a free-standing (100) film of 6 cation layers cut from polar orthorhombic (Pca21) Hf0.5Zr0.5O2, polar axis c, Hf and Zr in alternate planes, 1×2 cell, bare, doped with 1 N for O and 1 F for O per 51 Å² cell, dopants in the second cation layer at the face with the lower vacuum level before doping by PBEsol on r2SCAN+rVV10 geometries (remark: not checked against measurements; the doped film is only metastable) → solution energy (taking up HF and NH3 and giving off H2O) 1.722 eV per N, change on doping in the vacuum-level step (face with the higher vacuum level before doping minus face with the lower vacuum level before doping) 0.34 eV
freestanding (010)-oriented ZrO2 thin film 6 cation layers thick, cut from the ferroelectric orthorhombic Pca2_1 phase, polar axis c, 2×1 cell, bare, doped with 2 N for O and 1 O vacancy per 54 Å² cell, dopants in the second cation layer by one-shot HSE06 on r2SCAN+rVV10 orbitals and geometries (remark: not checked against measurements; the doped film is only metastable) → solution energy (taking up NH3 and giving off H2O) 2.418 eV per N